Computed values

Ir2ZnSi2 in P-3m1, (0001) surface, 11.0 Å film | rev-vdW-DF2 | mean density of states in a window of roughly ±0.2 eV centred on E_F 0.305 states/eV per atom
titanium molybdenum nitride TiMoN2 in P6_3/mmc, #194, (11-20) surface plane, 4.3 Å thick film | r²SCAN | mean density of states in a window of roughly ±0.2 eV centred on E_F 0.701 states/eV per atom